Calculated properties

Within DFT (r2SCAN), AgAl5Se8 (P-42m, No. 111) is found to have an ordinary index of refraction no (E ⊥ c) of 2.373 and a refractive index for polarisation parallel to the c-axis of 2.380.
Mg2CdS3 (Fdd2, No. 43) was studied in DFT (r2SCAN), where its refractive index na (E ∥ a) equals 2.062, its n (E ∥ b) equals 2.061 and its refractive index for polarisation parallel to the c-axis equals 2.060.
Within DFT (r2SCAN), ordered Ba0.5Sr0.5AgSF (P4mm, No. 99) is found to have an ordinary index of refraction no (E ⊥ c) of 2.242 and a refractive index for polarisation parallel to the c-axis of 2.009.
Ba2AlSbSe5 (Cmc21) was studied in r2SCAN and r2SCAN+rVV10, where its refractive index na (E ∥ a) equals 2.844, its n (E ∥ b) equals 2.585 and its refractive index for polarisation parallel to the c-axis equals 2.525.
RbLiMoO4 (Cc, No. 9) was studied in DFT (r2SCAN), where its refractive index n for polarisation along θ = 78° from z, φ = 180° from x equals 1.587, its n (E ∥ b) equals 1.592 and its refractive index n for polarisation along θ = 12° from z, φ = 0° from x equals 1.593.
AgAu2PS4 (I222) was studied in DFT (r2SCAN), where its refractive index na (E ∥ a) equals 2.751, its n (E ∥ b) equals 2.729 and its refractive index for polarisation parallel to the c-axis equals 2.348.
Pr4O4(PO4)Cl (Pmn21) was studied in DFT (r2SCAN), where its refractive index na (E ∥ a) equals 1.854, its n (E ∥ b) equals 1.944 and its refractive index for polarisation parallel to the c-axis equals 1.949.
BaAu2GeS4 (I222, No. 23) was studied in r2SCAN and r2SCAN+rVV10, where its refractive index na (E ∥ a) equals 2.642, its n (E ∥ b) equals 2.461 and its refractive index for polarisation parallel to the c-axis equals 2.391.